Calculated properties

DFT-PBE run on BiCl2N2Ta (Cmmm, no. 65) finished: heat of formation = -0.4 eV atom⁻¹
DFT-PBEsol run on AlN2Sc (R3m, no. 160) (remark: doubtful: it includes the strain energy of another functional's geometry) finished: heat of formation = -1.5 eV atom⁻¹
PET-MAD-S 1.6 (machine-learned potential) run on GaN2Sc (C2/m, no. 12) finished: heat of formation = -1.2 eV atom⁻¹
DFT-PBEsol run on Co6Ge6Mg (P6/mmm, no. 191) finished: heat of formation = -0.3 eV atom⁻¹
DFT-PBE run on BiFeMoP (Pm, no. 6) finished: heat of formation = 0.0 eV atom⁻¹
DFT-PBEsol run on ZrVS2Se2 (P-3m1) (remark: doubtful: it includes the strain energy of another functional's geometry) finished: heat of formation = -1.0 eV atom⁻¹
PBE+D3(BJ) run on Ga2AlB3As6 (Amm2) finished: heat of formation = 0.7 eV atom⁻¹
PET-OMat-S (machine-learned potential) run on marcasite-type FeP2 (Pnnm) finished: heat of formation = -0.6 eV atom⁻¹; vs experimental value: formation enthalpy -42 kcal/mol (298 K)